DFT results

r2SCAN meta-GGA gives a random alloy of Ta1.5Ti0.5GaC in P63/mmc an energy of formation of -0.68 eV per atom.

HSE06 hybrid DFT predicts that Ga-site Zn complexed with the Ga vacancy in wurtzite GaN in No. 186 (remark: Zn_Ga–v_Ga can rearrange into a lower defect; another spin is within 0.1 eV) has a net spin moment (charge -1) of 3 μB.

PBE0 gives Mg on Hf's site next to Y on Hf's site in HfO2 in Pca21 (remark: the host may rearrange around Mg_Hf(+1)) a binding energy (positive if they attract) (Mg_Hf(+1) + Y_Hf(-1) → Mg_Hf–Y_Hf(0)) of 0.90 eV.

r²SCAN with HSE06 band edges predicts that interstitial Si in orthorhombic Ca2Si has a unpaired electrons (charge +2) of 0.00, a unpaired electrons (charge +1) of 1 and a unpaired electrons (charge 0) of 0.00.

r²SCAN with HSE06 band edges gives interstitial Sn in cassiterite (SnO2) (remark: further charges may be stable) a unpaired electrons (charge +4) of 0.00, a unpaired electrons (charge +3) of 1 and a unpaired electrons (charge +2) of 0.00.

r²SCAN with HSE06 band edges predicts that interstitial Ag in Ag3AsS4 in No. 31 (at the chemical potential limit most favorable to the defect) (remark: further charges may be stable) has a formation energy with Fermi level at valence band top (charge +1) of -0.18 eV, a formation energy with Fermi level at valence band top (charge 0) of 1.11 eV and a formation energy with Fermi level at valence band top (charge -1) of 2.25 eV.

r2SCAN meta-GGA predicts that the (110) surface of CrGa4 in Im-3m (ending in half a plane of Ga over CrGa2) has an outer atoms move out from slab middle (Ga) of -0.20 Å.

r²SCAN with HSE06 band edges gives O-site F in BiSb3O9 in No. 11 (Wyckoff position 2e at (0.11, 0.25, 0.99)) (remark: further charges may be stable) a unpaired electrons (charge +1) of 0.00 and a unpaired electrons (charge 0) of 1.

r2SCAN meta-GGA predicts that the (101) surface plane of D023 HfAl3 in No. 139 (outermost layer a half-occupied layer of Al, subsurface Al, Al and Hf) has a surface energy of 1.87 J/m².

r²SCAN+U predicts that the (010) surface of BaVOF4 in Fdd2 (ending in F over OF) has an outer atoms move out from slab middle (F) of -0.09 Å.

r²SCAN with HSE06 band edges predicts that Ce on La's site in La3AgSiS7 in P63 (in the growth that favours it most) has a formation energy with Fermi level in mid gap of 0.02 eV.

r²SCAN+rVV10 predicts that GeSb in No. 12 has an exfoliation energy of 20.3 meV/Å², an exfoliation energy of 83 meV/atom and a layer ionisation energy of 5.17 eV.

r2SCAN meta-GGA predicts that the neutral Hf vacancy in Hf4FeIr3 intermetallic in No. 139 (Hf-rich limit) (remark: ends as Ir on Hf's site beside a vacancy of Ir) has a unrelaxed formation energy of 3.32 eV and a change of net moment of -1.9 μB.

r²SCAN with HSE06 band edges predicts that Ca on the Sr site in SrCa3Hf4O12 (strontium calcium hafnium oxide) in No. 6 (at the chemical potential limit most favorable to the defect) has a formation energy with Fermi level at valence band top (charge 0) of -0.05 eV.

r²SCAN+rVV10 with HSE06 band edges gives Mo on the Te site in CdMoTeO6 in No. 113 (remark: further charges may be stable) a unpaired electrons (charge +2) of 0.00, a unpaired electrons (charge +1) of 1, a unpaired electrons (charge 0) of 2 and a unpaired electrons (charge -1) of 3.

r²SCAN+rVV10 with HSE06 band edges gives S on the Sb site in CdAlSbS in No. 160 (at the chemical potential limit most favorable to the defect) a formation energy with Fermi level in mid gap of 0.61 eV.

r²SCAN+rVV10 with HSE06 band edges predicts that interstitial Al in GaAl4Sb5 in Imm2 (remark: further charges may be stable) has a transition level above valence band (+1/0) of 1.58 eV and a transition level below conduction band (+1/0) of 0.02 eV.

r²SCAN+rVV10 gives the (100) surface of Zn3Sb2 in C2/m (ending in Zn over Sb) a surface energy of 0.65 J/m².

r2SCAN meta-GGA predicts that the O vacancy in bixbyite Sc2O3 has a transition level above valence band (+2/+1) of 2.65 eV, a transition level above valence band (+1/0) of 3.48 eV and a transition level above valence band (0/-1) of 4.54 eV.

HSE06 hybrid DFT predicts that the (001) surface plane of piemontite (Ca2MnAl2Si3O12(OH)) (outermost layer a half-occupied layer of Al, subsurface CaO, from the bulk band edges) has an ionization potential of 6.78 eV.

r²SCAN with HSE06 band edges predicts that Sm-site Zr in CsSm(CO3)2 in No. 15 (remark: 4f levels left out) has a transition level above valence band (+1/0) of 4.30 eV and a transition level below conduction band (+1/0) of 1.75 eV.

r2SCAN meta-GGA gives O-site N complexed with the Al vacancy in theta-Al2O3 in No. 12 (remark: N_O–v_Al(-4) may not be converged; N_O–v_Al can rearrange into a lower defect; v_Al(-3) may not be converged) a binding energy (positive if they attract) (N_O(-1) + v_Al(-3) → N_O–v_Al(-4)) of -1.36 eV.

HSE06 on a learned potential's paths predicts that Te hopping between interstitial positions in ordered Cd0.5Zn0.5Te in No. 115 (path: the easiest) has a migration barrier of 0.24 eV.

r²SCAN with HSE06 band edges gives Zn vacancy in Zn2GeSiN4 in I-4 (site 2c at 0 0.5 0.25) a transition level above valence band (-1/-2) of 1.77 eV and a transition level below conduction band (-1/-2) of 2.23 eV.